Simulation summary

ordered NbTe0.5Se1.5 (space group #156) by r2SCAN+rVV10 → Nb 4d partial density of states at the Fermi level per eV per Nb atom 0.82, Te 5s partial density of states at the Fermi level per eV per Te atom 0.007, Te 5p partial density of states at the Fermi level per eV per Te atom 0.061, Se 4p partial density of states at the Fermi level per eV per Se atom 0.13
B2 MgTl (space group Pm-3m) by r2SCAN → CIELAB lightness L* 82, CIE 1976 a* coordinate 35, CIELAB b* -11, chroma C* 37
TlCuPSe3 (space group #14) by r2SCAN → modulus of elasticity in shear 9.4 GPa, modulus of elasticity 24.8 GPa, Poisson's ratio ν 0.32, mass per unit volume 5.78 g/cm^3, bulk modulus under hydrostatic loading 21.9 GPa, elastic anisotropy (universal index) 8.2
Sr9Co2Mn5O21 (space group #15) by r2SCAN+U → modulus of elasticity in shear 61.6 GPa, modulus of elasticity 156 GPa, Poisson's ratio ν 0.27, mass per unit volume 5.27 g/cm^3, bulk modulus under hydrostatic loading 112 GPa, elastic anisotropy (universal index) 0.36
Ru(Se2O5)(SeO4) (space group #9), Mössbauer signal from 99Ru nuclei by r2SCAN → isomer shift (IS) at the Ru site relative to Ru metal -0.30 mm/s, quadrupole coupling eQV_zz at the Ru site 1.12 mm/s, electric field gradient (EFG) Vzz at ruthenium nuclei 14.5 ×10²¹ V/m², EFG asymmetry (Ru) 0.36
La2Pt4AgAs3 (space group #115) by r2SCAN → reflectance (λ = 450 nm) 48 %, reflectance (λ = 550 nm) 46 %, reflectance (λ = 633 nm) 44 %, reflectance (λ = 650 nm) 45 %
ZrRuIrIn (space group #216) by r2SCAN → average volume per atom 17 Å^3/atom
CaU(PO4)2 (space group #62) by r2SCAN+U shifted to the HSE06 gap → refractive index n along [100] at λ = 589 nm 1.75, RI at 589 nm (along b) 1.77, refractive index for 589 nm light polarised parallel to the c-axis 1.83
Y2RuIn8 (space group #123) by r2SCAN → yttrium 4d occupation number per atom 2.4, Y 4d-band center vs. EF (occupied states) -2.24 eV, ruthenium 4d occupation number per atom 7.6, Ru 4d-band center vs. EF (occupied states) -1.85 eV, indium 5s occupation number per atom 1.1, In 5s-band center vs. EF (occupied states) -5.71 eV
Rb8Ru3O8 (space group #12) by r2SCAN+rVV10 → rubidium 4p occupation number per atom 6.0, Rb 4p-band center vs. EF (occupied states) -12.16 eV, ruthenium 4d occupation number per atom 6.4, Ru 4d-band center vs. EF (occupied states) -3.31 eV, oxygen 2p occupation number per atom 4.9, O 2p-band center vs. EF (occupied states) -4.63 eV
SrPdAlGe2 (space group #119) by r2SCAN → minimum aluminum–germanium bond distance d_min 2.58 Å, minimum palladium–germanium bond distance d_min 2.58 Å, minimum strontium–germanium bond distance d_min 3.27 Å
AgC12N2H8Cl (space group #5) by r2SCAN+rVV10 → E_above_hull 221 meV atom⁻¹, atomization energy per atom 5.25 eV/atom, mass per unit volume 2.15 g/cm^3
cobalt chromate (space group #62) by r2SCAN+U → ⟨μ_spin(Co)⟩ including induced moments 3 Bohr magnetons
Na2ZnB2O5 (space group #15) by r2SCAN → average atomic basin volume of sodium from Bader analysis 9.0 Å3, average atomic basin volume of zinc from Bader analysis 11.0 Å3, average atomic basin volume of boron from Bader analysis 1.7 Å3, average atomic basin volume of oxygen from Bader analysis 17.8 Å3
NaZn13-type LaCo13 by r2SCAN → lanthanum 5d occupation number per atom 2.5, La 5d-band center vs. EF (occupied states) -2.78 eV, lanthanum 4f occupation number per atom 0.2, La 4f-band center vs. EF (occupied states) -2.10 eV, cobalt 3d occupation number per atom 7.8, Co 3d-band center vs. EF (occupied states) -2.86 eV
TiCu2P2 (space group #194) by r2SCAN → Cu quadrupolar coupling constant CQ (absolute value) 2.40 MHz, highest-frequency Cu NQR line 1.20 MHz, electric field gradient (EFG) Vzz at phosphorus nuclei 3.47 ×10²¹ V/m², EFG asymmetry (P) 0.00